Computed values

1. ScRu2Ge2 (space group #139): r2SCAN modulus of elasticity in shear 49 GPa, Young's modulus (Y) 134 GPa